[RPBE//r2SCAN+rVV10] otherwise H-passivated Si(001)-2×1 surface with non-rebonded SB steps, reaction SiH3Cl(g) → SiH2Cl* + H* (dissociative adsorption) at two neighbouring atoms of a step's edge (bare Si and bare Si), 4.73 nm² cell (remark: not checked against measurements): adsorption energy before reaction (negative if bound) = 0.21 eV, reaction energy (from the separated reactants to the product) = -1.65 eV